Simulation summary

Compound & Symmetry & Method & Result \\
\hline
marcasite-type osmium diantimonide & - & r2SCAN+rVV10 & electron effective mass 0.66 electron masses \\
CaGe$_2$S$_5$ & Fd$\bar{3}$m, #227 & r2SCAN+rVV10 with independent particles and HSE06's gap, at long wavelengths & long-wave birefringence by independent particles 0.000 \\
LiCo$_2$AlO$_4$ & Pc, #7 & r2SCAN+U & magnetic moment 0.00 μB per atom \\
CaZnBeN$_2$ & P3m1, #156 & r2SCAN meta-GGA & density-of-states mass of the electrons 1.07 mₑ; electron mass in the lightest direction 0.42 mₑ; electron mass in the heaviest direction 1.55 mₑ; electrons' distance to the next band at their edge 1.86 eV; density-of-states mass of the holes 1.35 mₑ; hole mass in the lightest direction 0.52 mₑ \\